First-principles data

Calculations on monoclinic Se2S (C2/m, no. 12) with r²SCAN+rVV10 yield an elastic shear modulus of 14 GPa and a Young's modulus of 36 GPa.